Calculated properties

Crystal  Space group  Case  Theory  Result  experiment
tetragonal Nd2CaTe4  I-42d  -  r2SCAN+rVV10  lattice thermal conductivity in its best direction at 300 K by the Boltzmann equation in r2SCAN 0.83 W/(m K)  -
K2NiF6  P63mc  temperature: 300  DFT-r2SCAN  lattice thermal conductivity in its best direction at 300 K by the Boltzmann equation in r2SCAN 1.00 W/(m K); mean lattice thermal conductivity with one isotope of each element at 300 K by the Boltzmann equation in r2SCAN 0.94 W/(m K); share of the heat-carrying phonons' scattering that is by four-phonon collisions at 300 K by the Boltzmann equation in r2SCAN 20.0 %; free path beyond which half of the heat is carried at 300 K by the Boltzmann equation in r2SCAN 6.5 nm; lattice thermal conductivity along a at 300 K by the Boltzmann equation in r2SCAN 1.00 W/(m K); lattice thermal conductivity along b at 300 K by the Boltzmann equation in r2SCAN 1.00 W/(m K)  -
orthorhombic NiKF5  Pna21  temperature: 300  DFT-r2SCAN  lattice thermal conductivity in its best direction at 300 K by the Boltzmann equation in r2SCAN 0.66 W/(m K); mean lattice thermal conductivity with one isotope of each element at 300 K by the Boltzmann equation in r2SCAN 0.52 W/(m K); share of the heat-carrying phonons' scattering that is by four-phonon collisions at 300 K by the Boltzmann equation in r2SCAN 28.0 %; free path beyond which half of the heat is carried at 300 K by the Boltzmann equation in r2SCAN 2.5 nm; lattice thermal conductivity along a at 300 K by the Boltzmann equation in r2SCAN 0.42 W/(m K); lattice thermal conductivity along b at 300 K by the Boltzmann equation in r2SCAN 0.49 W/(m K)  -
cubic Be2C  Fm-3m  temperature: 300  r2SCAN+rVV10  lattice thermal conductivity in its best direction at 300 K by the Boltzmann equation in r2SCAN 112.60 W/(m K); mean lattice thermal conductivity with one isotope of each element at 300 K by the Boltzmann equation in r2SCAN 113.73 W/(m K); share of the heat-carrying phonons' scattering that is by four-phonon collisions at 300 K by the Boltzmann equation in r2SCAN 8.5 %; free path beyond which half of the heat is carried at 300 K by the Boltzmann equation in r2SCAN 63.1 nm; lattice thermal conductivity along a at 300 K by the Boltzmann equation in r2SCAN 112.60 W/(m K); lattice thermal conductivity along b at 300 K by the Boltzmann equation in r2SCAN 112.60 W/(m K)  thermal conductivity 20.9 W/(m K) (ceramic, 293 to 697 K, hot-pressed or sintered)